Computed values

When the cleavage of the Si-N bond in Si(NH₂)₃-N(SiH₃)₂ (Si3N4 cluster model) by aqueous HF in the presence of HCl (explicit solvation by 3 extra waters, 1 molar etchant in preassociated form, associative channel) is calculated with ωB97M-V/SMD//B3LYP-D4 (remark: this method missed its lab check), the free energy of the fourth transition state (forming the Si–F bond) with respect to the isolated reactants at 25 °C is -60.5 kJ/mol, the relative Gibbs energy of intermediate 4 (adduct, 25 °C, separated reactants taken as zero) is -161.0 kJ/mol, the ΔG(TS5) vs. separated reactants (2 H transfers, 25 °C) is -79.3 kJ/mol, the free-energy difference at 25 °C (fifth intermediate, an adduct, minus separated reactants) is -96.7 kJ/mol, the Gibbs energy of the sixth activated complex (Si-N cleavage) minus the summed Gibbs energies of the isolated reactants at 25 °C is -85.6 kJ/mol and the G(product complex) − G(separated reactants) at 25 °C is -189.4 kJ/mol. We ran HSE on oxygen-site nitrogen complexed with oxygen-site nitrogen in InGaZnO₄ (No. 10) (ordered cations, ground-state configuration in each charge state) (remark: the spin is unsure; the supercell may bias an open shell's anisotropy; not checked against measurements) and found that its variation in defect formation energy with Fermi level at the top of the valence band, charge state +2, isotropic volume change of -1.5% is 211 meV, its variation in defect formation energy with Fermi level at the top of the valence band, charge state +2, isotropic volume change of +1.5% is -220 meV, its strain-induced shift in formation energy under -2% in-plane biaxial strain on (001), q = +2, EF = E_VBM is -96 meV, its strain-induced shift in formation energy under +2% in-plane biaxial strain on (001), q = +2, EF = E_VBM is -11 meV, its strain-induced shift in formation energy for charge state q = +2 with EF at the valence band maximum, uniaxial stress along [100], ε = -1% is 11 meV and its strain-induced shift in formation energy for charge state q = +2 with EF at the valence band maximum, uniaxial stress along [100], ε = +1% is -20 meV. We ran ωB97M-V/SMD//B3LYP-D4 with 12 explicit outer waters on the aqueous species Ga(C₂H₄NO₂)(OH)(H₂O)₃⁺ (octahedral, singlet, ligand bound by 1 amine N and 1 carboxyl O; ligand, in any protonation state: glycinate) and found that its Σq_IAO(outer H2O) is 0.25 e. When the reaction HfI4 → HfI3* + I* (with one of the surface's OH pulled off it and onto the Hf in the product's settled form) on Cu2O(100) with 5.6 bridging OH per nm² (a model of copper's native oxide) (1.43 nm² cell, gas at 10 Pa) is calculated with transition-state theory on rev-vdW-DF2//r2SCAN+rVV10 (remark: this method missed its lab check on sticking probabilities; a lower path may exist; includes a rearrangement of the surface; the saddle covers only part of the step), the activation energy of the reaction from the adsorbed state, from the local Arrhenius slope at 250 °C is 0.48 eV and the lg(k/s⁻¹) for the reaction starting from the adsorbed state, 250 °C is 7.8. When SiCl₄ adsorbed on the Ir(111) surface is calculated with r2SCAN+rVV10//rev-vdW-DF2 (remark: the same calculation in rev-vdW-DF2 missed its lab check), the adsorption energy ΔE_ads (exothermic negative) is -0.65 eV and the formation energy E_f with respect to gaseous HCl, SiH₄ and H₂ is -3.97 eV. When the band of the antisymmetric N-H stretch of NH2 bonded to Mo (mixed with the antisymmetric N-H stretch of NH2 bonded to Si; one mode per cell) at the reacting site after the step N-MoF5* + NH3 → N-MoF4(NH2)* + HF (earlier: MoF6 binds at N-H and loses F as HF; one surface proton had also moved) on β-Si₃N₄(0001) with 6.0 NH₂/nm² and 6.0 NH/nm² (simulation cell of 1.5 nm²) is calculated with rev-vdW-DF2 (remark: the product may have lower forms), the average interatomic distance in the bonds that stretch is 1.021 angstrom. When the He + Ge system (two neutral atoms in free space) (lowest state found, E(AB) − E(A) − E(B)) is calculated with scalar-relativistic PBE0 (remark: not checked against measurements), the pair potential V(r) at r = 0.07 Å is 7812.1 eV, the pair potential V(r) at r = 0.1 Å is 4582.5 eV, the pair potential V(r) at r = 0.125 Å is 3201.2 eV, the pair potential V(r) at r = 0.15 Å is 2336.0 eV, the pair potential V(r) at r = 0.2 Å is 1340.0 eV and the pair potential V(r) at r = 0.25 Å is 823.9 eV. We ran transition-state theory on r2SCAN+rVV10 on the reaction O-H* + MoO2Cl2 → O-MoO2Cl* + HCl at a full inhibitor layer of butanethiol (bound by BuSH + OH* → C4H9S* + H2O; 3.3 per nm²) on amorphous HfO2 with 6.7 OH per nm² (1.19 nm² cell, gas at 10 Pa) (remark: not checked against measurements; from a constrained structure, not a true saddle; one patch of a glass that a learned potential made; the top may be a constrained point on the way into the layer; with estimated vibrations) and found that its log10 of the prefactor of the reaction from the adsorbed state in s⁻¹ at 400 °C is 13.7 and its lg(k/s⁻¹) for the reaction starting from the adsorbed state, 400 °C is 5.3. We ran a collision-limit estimate on r2SCAN-D4//PBE0-D3(BJ) on the gas-phase reaction AsMe2Ph → AsMe2 + Ph (remark: not checked against measurements) and found that its common logarithm of an upper bound on the high-pressure-limit rate constant in s⁻¹ at 200 °C is -12.4, its common logarithm of an upper bound on the high-pressure-limit rate constant in s⁻¹ at 300 °C is -6.9 and its common logarithm of an upper bound on the high-pressure-limit rate constant in s⁻¹ at 400 °C is -3.0. When an isolated Ru adatom at a close-packed step edge of Cu(100) is calculated with transition-state theory on PBEsol with r2SCAN+rVV10's prefactor (remark: the same calculation in r2SCAN+rVV10 missed its lab check on barriers; the adatom is metastable, as it's lower once it enters or rearranges the surface), the k_hop,down per path (T = 25 °C) is 1.3e-14 s⁻¹, the k_hop,down per path (T = 100 °C) is 2.7e-09 s⁻¹, the k_hop,down per path (T = 250 °C) is 0.0033 s⁻¹ and the k_hop,down per path (T = 400 °C) is 7.9 s⁻¹. We ran r2SCAN+SOC on BaRhIn2 (Cmcm) (r2SCAN structure, axes a < c < b) and found that its ballistic conductance per unit area across the (001) plane is 0.350 ×10¹⁵ S/m², its ballistic conductance per unit area across the (100) plane is 0.422 ×10¹⁵ S/m², its ballistic conductance per unit area across the (010) plane is 0.246 ×10¹⁵ S/m², its ballistic conductance per unit area across the (110) plane is 0.408 ×10¹⁵ S/m², its ballistic conductance per unit area across the (101) plane is 0.401 ×10¹⁵ S/m² and its ballistic conductance per unit area across the (011) plane is 0.343 ×10¹⁵ S/m². We ran r2SCAN ΔSCF on r2SCAN+rVV10 geometries on a surface Co atom (bonded to 9 Co, and to Cl and Mo of the adsorbate; 0.3 Å above the adsorbate-free surface's top heavy atom) beside the adsorbed product of the step MoO2Cl* → MoO2* + Cl* (earlier: MoO2Cl2 dissociates at its bond to Cl) on bare Co(0001) (coverage 1.19 per nm²) (remark: its lab check passed, but had no case like this; its calibration, in a metal, may not carry over; the product may have lower forms; about the mean of a spin-split line) and found that its BE(Co 2p3/2) relative to the Fermi edge with single-line experimental calibration is 778.29 eV. We ran B2GP-PLYP-D3(BJ)//ωB97X-D3(BJ) on the gas-phase ion-pair formation e⁻ + Ta(NH2)2 → Ta(NH2)⁺ + NH2⁻ + e⁻ (remark: not checked against measurements; a ground state's spin is unsure) and found that its 0 K thermochemical limit for the reaction is 10.70 eV. When the reaction Hf(NMe2)4 → C8H23HfN4* + H* (by C-H scission; Hf(NMe2)4 = tetrakis(dimethylamido)hafnium) at a full inhibitor layer of butanethiol (bound by BuSH → C4H9* + S* + ½ H2; 2.7 per nm²), less one molecule per cell, on clean W(110) surface (lateral cell area 1.48 nm², under 10 Pa of gas) is calculated with transition-state theory on rev-vdW-DF2//r2SCAN+rVV10 (remark: not checked against measurements; an unconfirmed saddle; assumes that the H is carried off; with estimated vibrations), the log10 of the net rate per site in s⁻¹ at 150 °C, for this reaction in the absence of competing ones is 0.1, the log10 of the net rate per site in s⁻¹ at 250 °C, for this reaction in the absence of competing ones is -1.2 and the log10 of the net rate per site in s⁻¹ at 350 °C, for this reaction in the absence of competing ones is -2.1. When the reaction Ni(CH2CHCH2)(Cp)* → Ni(CH2CHCH)(Cp)* + H* on Ni-terminated δ-Ni2Si(100) (axes b < a < c) is calculated with optB88-vdW//rev-vdW-DF2 (remark: the same calculation in rev-vdW-DF2 missed its lab check), the barrier height from the adsorbed reactant to the transition state is 0.53 eV and the saddle-point energy with respect to the gaseous reactant is -2.57 eV. When the initial uptake of BCl3 with no inhibitor on bare Si(100), with buckled dimers (p(2×2)) versus amorphous Si2N2O with 1.7 NH2, 3.4 OH and 3.4 NH per nm² (p_precursor = 10 Pa) is calculated with transition-state theory on rev-vdW-DF2//r2SCAN+rVV10 (no better than guessing on published processes) (remark: this method missed its lab check on sticking probabilities; first steps on ideal surfaces, not a film's selectivity; one patch of a glass that a learned potential made; the slab has a lower form; this approach missed its lab check on selectivity; uptake on bare Si may be too high), the base-10 logarithm of the relative uptake rate on bare silicon versus Si₂N₂O at 400 °C is -0.8. We ran ωB97M-V/SMD//B3LYP-D4 on the first saddle point on the reaction path for Si–O bond rupture by H₂SO₄ in water-solvated Si(OH)₃-OSi(OH)₃ (cluster model for SiO₂) (3 further explicit waters, etchant at 1 mol/L, its parts already together, associative path; at this point: Si-O forms and H transfer) and found that its Si(central)–O(leaving) Wiberg index is 0.71, its central Si atomic charge (IAO) is 1.91 e, its leaving-oxygen IAO charge is -1.02 e and its bond order (Wiberg) of the nascent Si–O bond is 0.25. We ran PBE0-D3(BJ) on the gas-phase reaction Ti(CH3CH(CH3)O)4 → TiH(CH3CH(CH3)O)3 + CH3C(CH3)O (remark: not checked against measurements) and found that its ΔH_298K of reaction is 203.9 kJ/mol and its ΔrS(298 K, 1 bar) is 198 J/(mol K). When the reaction SiH2Cl2(g) → SiHCl2* + H* (dissociative adsorption) at neighbouring atoms of two dimers in one row (bare Si and bare Si) on clean Si(001)-2×1 (2.36 nm² cell) is calculated with r2SCAN+rVV10 (remark: the path was followed in a higher electronic state), the r(Si-Si), bond formed, in the product geometry is 2.33 angstrom and the H–Si distance for the bond formed in the reaction, in the product is 1.49 angstrom. When the gas-phase dissociation CrO2H2 → CrO2H + H is calculated with CCSD(T)//ωB97X-D3(BJ) (remark: not checked against measurements; some of this molecule's thresholds have a large triples correction), the BDE at 0 K is 2.42 eV. When one excess Mo atom in organosilicate low-k dielectric (SiCOH) with 1/4 of bridges as CH₂ (q = +2, average of the lowest-energy sites of the cells) is calculated with r²SCAN (remark: the glass is a bond-switching model), the Bader charge of Mo is 1.47 e and the total spin moment M_tot is 4 μ_B. When a Ga atom (bonded to 4 O; 3.36 Å from the defect) at an O vacancy holding one H (charge +1; as H on metal; the missing O was bonded to 4 Ga; nearest metals Ga at 1.8 Å, Ga at 2.1 Å, Ga at 2.2 Å, Ga at 2.3 Å and Ga at 3.4 Å) in a-Ga₂O₃ is calculated with LAK on r2SCAN geometries (remark: such values missed their lab check; a learned potential made the glass), the gallium-71 quadrupolar coupling C_Q is 23.6 MHz. We ran rev-vdW-DF2//r2SCAN+rVV10 on the reaction AsH3(g) → AsH2* + H* (dissociative adsorption; AsH2 goes to the In atom and H to the P atom) at the two atoms of one dimer (bare In and bare P) on InP (001) (clean, 2x4 mixed-dimer reconstruction) (surface supercell of 2.77 nm²) (remark: not checked against measurements) and found that its ΔE_ads before reaction (negative if bound) is -0.40 eV and its overall reaction energy, from the separated reactants to the product is -0.91 eV. We ran harmonic transition-state theory on rev-vdW-DF2 on the transfer of one N(CH₃)₂ group from adsorbed Ta(N(CH₃)₂)4 to the Si-terminated TaSi₂(101̄2) surface to leave adsorbed Ta(N(CH₃)₂)3 (remark: this method missed its lab check on barriers) and found that its log10 k_fwd (s⁻¹) at 200 °C is 7.3, its log10 k_fwd (s⁻¹) at 300 °C is 8.3, its log10 k_fwd (s⁻¹) at 400 °C is 9.0 and its log10 of the site-normalized backward rate constant in s⁻¹ at unit coverages, 300 °C is -8.0.